{"formula": "Cs₂GeCl₄Br₂", "sg": "I4/mmm, No. 139", "xc": "AM05", "formation energy from the elements [eV/atom]": -1.51}
{"formula": "Co₃NiSiGe", "sg": "Pmn2₁, No. 31", "xc": "PBEsol", "formation energy from the elements [eV/atom]": -0.39}
{"formula": "SbAs₃N₄O₄", "sg": "P1, No. 1", "xc": "MACE-MPA-0 (machine-learned potential)", "formation energy from the elements [eV/atom]": -0.18}
{"formula": "La₂Y₂Zn₃Ga", "sg": "R3m, No. 160", "xc": "HSE06", "formation energy from the elements [eV/atom]": -0.44}
{"formula": "ordered ZrSiTe₀.₅Se₀.₅", "sg": "P4mm, No. 99", "xc": "HSE06", "formation energy from the elements [eV/atom]": -1.06}
{"formula": "MgY₄Te₅", "sg": "I4/m, No. 87", "xc": "r²SCAN+SOC", "remark": "doubtful: it includes the strain energy of another functional's geometry", "formation energy from the elements [eV/atom]": -1.40}
{"formula": "SrIrGe₃", "sg": "I4mm, No. 107", "xc": "r²SCAN+SOC", "remark": "doubtful: it includes the strain energy of another functional's geometry", "formation energy from the elements [eV/atom]": -0.57}
{"formula": "SrMg₂AuGa", "sg": "I4mm, No. 107", "xc": "r2SCAN", "formation energy from the elements [eV/atom]": -0.51}
{"formula": "Cu₂HgSiTeS₃", "sg": "Cm, No. 8", "xc": "r2SCAN", "formation energy from the elements [eV/atom]": -0.38}
{"formula": "CaSnZnCdO₄", "sg": "Pm, No. 6", "xc": "PBEsol", "formation energy from the elements [eV/atom]": -1.66}
{"formula": "Sc₇Hf₂", "sg": "P3̄1m, No. 162", "xc": "r²SCAN+rVV10+SOC", "remark": "doubtful: it includes the strain energy of another functional's geometry", "formation energy from the elements [eV/atom]": 0.07}
{"formula": "SnZnSeTe", "sg": "P6₃mc, No. 186", "case": "2D sheet, 1 layer", "xc": "rVV10", "formation energy from the elements [eV/atom]": -0.25}
{"formula": "Sr₂IrAuIn₄", "sg": "Amm2, No. 38", "xc": "BEEF-vdW", "remark": "doubtful: it includes the strain energy of another functional's geometry", "formation energy from the elements [eV/atom]": -0.43}
{"formula": "BaPt2Ga2", "sg": "P4/nmm", "xc": "r2SCAN", "formation energy from the elements [eV/atom]": -0.87}
{"formula": "Sn₂ZrF₈", "sg": "C2/m, No. 12", "xc": "rev-vdW-DF2", "formation energy from the elements [eV/atom]": -3.01}
{"formula": "RbKNaReO₄", "sg": "I4̄, No. 82", "xc": "MACE-MPA-0 (machine-learned potential)", "formation energy from the elements [eV/atom]": -1.76}
{"formula": "TiPdIn", "sg": "P6̄2m, No. 189", "xc": "r2SCAN", "formation energy from the elements [eV/atom]": -0.48}
{"formula": "Mo2BC", "sg": "Cmcm", "xc": "BEEF-vdW", "remark": "doubtful: it includes the strain energy of another functional's geometry", "formation energy from the elements [eV/atom]": -0.29}
{"formula": "TeSO₄", "sg": "Ima2, No. 46", "xc": "HSE06", "formation energy from the elements [eV/atom]": -1.05}
{"formula": "ordered Al₀.₇₅Ga₀.₂₅SnTe", "sg": "Pm, No. 6", "xc": "HSE06+D3(BJ)", "formation energy from the elements [eV/atom]": -0.21}
{"formula": "HfMoSi", "sg": "Pnma, No. 62", "xc": "SCAN+rVV10", "remark": "doubtful: it includes the strain energy of another functional's geometry", "formation energy from the elements [eV/atom]": -0.71}
{"formula": "LaAg2Al2", "sg": "I4/mmm", "xc": "PBEsol", "formation energy from the elements [eV/atom]": -0.37}
{"formula": "CoNi₂Cu₂", "sg": "P3̄m1, No. 164", "xc": "r²SCAN+rVV10", "remark": "doubtful: it includes the strain energy of another functional's geometry", "formation energy from the elements [eV/atom]": 0.02}
{"formula": "HfRuNiZn", "sg": "Pmmm, No. 47", "xc": "PET-OMat-S (machine-learned potential)", "formation energy from the elements [eV/atom]": -0.44}